* CdI2-type VTe2, -0.5% uniaxial strain along [0001]: rev-vdW-DF2 lattice constant a 3.621 Å, c lattice constant 6.517 Å, mass per unit volume 6.871 g/cm^3, mean NN distance 2.694 Å, min. Te–1NN distance 2.694 Å, longest Te bond length in the first coordination shell 2.694 Å [experiment: unstrained VTe2 (CdI2 type, P-3m1): a = 3.689, c = 6.405 Å]
* CuPt-ordered Ga2PAs: r²SCAN lattice constant a 3.929 Å, c lattice constant 19.25 Å, mass per unit volume 4.748 g/cm^3, mean NN distance 2.384 Å, min. As–1NN distance 2.423 Å, longest As bond length in the first coordination shell 2.451 Å